{"formula": "Ge2SSe", "case": "freestanding sheet", "xc": "revPBE", "remark": "doubtful", "ionization potential (IP) [eV]": 4.16}
{"formula": "SrGa2In2", "sg": "Imm2", "xc": "PET-OMat-S (machine-learned potential)", "V/N [Å3/atom]": 26.2}
{"formula": "rhombohedral Au4Al", "sg": "R-3m", "xc": "PBEsol", "E_f [eV atom⁻¹]": -0.15}
{"formula": "HfSnGeSi3N8", "sg": "Pm", "xc": "vdW-DF", "remark": "doubtful: it includes the strain energy of another functional's geometry", "E_f [eV atom⁻¹]": -0.64}
{"formula": "orthorhombic YAlGe(100) surface", "sg": "Cmcm", "case": "t_film = 4.1 Å", "xc": "LDA", "remark": "doubtful: it includes the strain energy of another functional's geometry", "γ_surf [J/m^2]": 1.37}
{"formula": "trigonal Al2AsP", "sg": "P3m1", "xc": "HSE06@PBE", "calculated energy gap [eV]": 2.30}
{"formula": "Hf4ZrN5", "sg": "Cm", "xc": "r2SCAN", "density of states N(E) averaged over approximately E_F ± 0.4 eV [states/eV per atom]": 0.299}
{"formula": "rocksalt InP", "case": "O_{P} defect, 1 out of 16", "xc": "SevenNet-0 (machine-learned potential)", "substitution energy E_sub [eV]": -1.82}
{"formula": "Sn2Pt2Se7S", "case": "freestanding sheet", "xc": "LDA", "average nearest-neighbour interatomic distance [Å]": 2.489, "thickness t measured between outermost atomic centres [Å]": 3.016, "length of lattice vector a [Å]": 7.419, "length of lattice vector b [Å]": 12.82, "mean interatomic distance between sulfur and its 3 nearest neighbouring atoms [Å]": 2.448, "mean interatomic distance between selenium and its 3 nearest neighbouring atoms [Å]": 2.591}
{"formula": "C15 ScFe2", "case": "Ta_{Sc} defect, 1 out of 8", "xc": "PBEsol", "substitution energy E_sub [eV]": 0.23}
{"formula": "monoclinic ScAlInN3", "sg": "Cc", "xc": "PBEsol", "remark": "doubtful: it includes the strain energy of another functional's geometry", "ΔE_mix vs. Cc ScIn2N3 and Cc ScAl2N3 [meV per atom]": 23.35}
{"formula": "orthorhombic IrCuGe2(010) surface", "sg": "Pnnm", "case": "t_film = 13.1 Å", "xc": "optB88-vdW", "remark": "doubtful: it includes the strain energy of another functional's geometry", "γ_surf [J/m^2]": 1.29}
{"formula": "monoclinic In2AlGaP3As", "sg": "Cm", "xc": "r2SCAN", "ρ [g/cm^3]": 4.366, "average nearest-neighbour interatomic distance [Å]": 2.431, "length of lattice vector a [Å]": 13.41, "length of lattice vector b [Å]": 4.040, "lattice constant c [Å]": 7.046, "lattice parameter β (conventional cell) [°]": 99.96}
{"formula": "Cu3Au-type PdAu3", "xc": "vdW-DF2", "remark": "doubtful", "density of states N(E) averaged over approximately E_F ± 0.2 eV [states/eV per atom]": 0.340}
{"formula": "As2PN5", "sg": "Cm", "xc": "GLLB-SC", "hole effective mass (harmonic mean over directions) [mₑ]": 1.622}
{"formula": "monoclinic B6P5As", "sg": "Cm", "xc": "PBEsol", "bulk modulus [GPa]": 164}